Simulation summary

Pt3Ru (space group Imm2, no. 44)
functional: DFT (r2SCAN)
remark: doubtful: it includes the strain energy of another functional's geometry
energy of mixing from Ru and Pt in the P63/mmc structure: 63.66 meV/atom